First-principles data

We ran r²SCAN on monoclinic Br6GePbRb2 (Pc, no. 7) and found that its volumetric mass density is 4.16 g/cc and its cohesion energy is 2.94 eV/atom.
When triclinic I2Rb (P-1, no. 2) is calculated with rev-vdW-DF2, the magnetization M is 0.00 μB per atom.